Calculated properties

Compound & Space group & Case & Functional & γ_surf [J/m2] \\
\hline
cubic Mn15Ni16Zn & Fm-3m, cubic & (100) surface plane & r2SCAN meta-GGA & 2.13 \\